We ran derived from the RPA on formation and cohesion (on r2SCAN's orbitals) on calcium scandate in Pnma and found that its RPA formation energy per O atom is -6.49 eV. When yttrium oxycyanamide (011) in Immm is calculated with r²SCAN, the E_vac − E_VBM is 5.57 eV. We ran r²SCAN on Mg3V2O8 in Cmce and found that its mean atomic volume is 11.0 Å3/atom. We ran HSE06 on Ca₂RuNbO₇ in Ima2 and found that its HSE06-calculated average altermagnetic (AM) splitting of opposite-spin bands is 0.041 eV. We ran r²SCAN on YAl₄N₅ in Pmn2₁ and found that its net magnetization is 0.00 μ_B/atom. When the (110) surface of NaGaSe2 in I4/mcm is calculated with r2SCAN+rVV10 (remark: may be polar), the surface energy γ is 1.04 J m⁻². When In₂GeS₅ in P-1 is calculated with r2SCAN+rVV10, the computed band-gap energy is 1.30 eV. We ran HSE06 on Y₂ScZrO₅N in P2₁ and found that its computed band-gap energy is 4.22 eV.